1. BaLaMnO4 [I4mm]: SCAN calculated band gap 0.00 eV
2. La3Au3Sb2AsH3 [R3]: PBEsol (remark: doubtful: the gap is so narrow that the bands may be inverted) me* 0.65 m_0